First-principles data

Formula; System; Functional; Remark; Result
freestanding (011)-oriented ZrO2 thin film 8 cation layers thick, cut from the ferroelectric orthorhombic Pca2_1 phase; polar axis c, with 1 × (F⁻ added on the positive face and O replaced by F on the negative face) per 38 Å² cell; r²SCAN+rVV10; not checked against measurements; "average Bader charge per cation in cation layer 7 from the P+ surface 2.70 e; average Bader charge per cation in cation layer 8 from the P+ surface 2.63 e"
a free-standing (110) film of 8 cation layers cut from monoclinic (P21/c) Hf0.5Zr0.5O2; Hf and Zr in alternate planes, with 3 × (O replaced by 2 F) on each face per 38 Å² cell; r²SCAN+rVV10; not checked against measurements; "average cation Bader charge in cation layer 7 (counted from the surface with the higher vacuum level) 2.72 e; average cation Bader charge in cation layer 8 (counted from the surface with the higher vacuum level) 2.72 e"